Within r2SCAN, NiRhAs (P4/nmm, #129) is found to have a centroid of the Ni-projected phonon DOS of 204 1/cm, a centroid of the Rh-projected phonon DOS of 137 1/cm and a centroid of the As-projected phonon DOS of 202 1/cm.

Within r2SCAN, La2ZnPtO6 (R-3) is found to have a centroid of the La-projected phonon DOS of 123 1/cm, a centroid of the Zn-projected phonon DOS of 191 1/cm, a centroid of the Pt-projected phonon DOS of 195 1/cm and a centroid of the O-projected phonon DOS of 390 1/cm.

Within r2SCAN, NiZr6Cl15 (Im-3m, #229) is found to have a centroid of the Ni-projected phonon DOS of 222 1/cm, a centroid of the Zr-projected phonon DOS of 168 1/cm and a centroid of the Cl-projected phonon DOS of 177 1/cm.

ZnCoP2O7 (P2_1/c, #14) was studied in r²SCAN+U, where its centroid of the Zn-projected phonon DOS equals 177 1/cm, its centroid of the Co-projected phonon DOS equals 193 1/cm, its centroid of the P-projected phonon DOS equals 646 1/cm and its centroid of the O-projected phonon DOS equals 526 1/cm.

Within r²SCAN+U, FePdO4 (I41md) is found to have a mean vibrational frequency of 373 1/cm, a Debye characteristic temperature from the first moment of the phonon spectrum of 715 K, a largest phonon band gap of 40 1/cm, a zero-point vibrational energy of 69.3 meV per atom and a constant-volume specific heat capacity at 298 K of 0.497 J/g·K.

La3SbN2 (Pmmn, #59) was studied in r2SCAN, where its mean vibrational frequency equals 192 1/cm, its Debye characteristic temperature from the first moment of the phonon spectrum equals 368 K, its largest phonon band gap equals 57 1/cm, its zero-point vibrational energy equals 35.7 meV per atom and its constant-volume specific heat capacity at 298 K equals 0.240 J/g·K.

C5H8F4N2O (C2/c, #15) was studied in r²SCAN+rVV10, where its centroid of the C-projected phonon DOS equals 855 1/cm, its centroid of the H-projected phonon DOS equals 1706 1/cm, its centroid of the O-projected phonon DOS equals 486 1/cm, its centroid of the N-projected phonon DOS equals 684 1/cm and its centroid of the F-projected phonon DOS equals 304 1/cm.

ordered ZnSn0.5Ge0.5N2 (I-4, #82) was studied in r2SCAN, where its centroid of the Zn-projected phonon DOS equals 182 1/cm, its centroid of the Sn-projected phonon DOS equals 193 1/cm, its centroid of the Ge-projected phonon DOS equals 274 1/cm and its centroid of the N-projected phonon DOS equals 564 1/cm.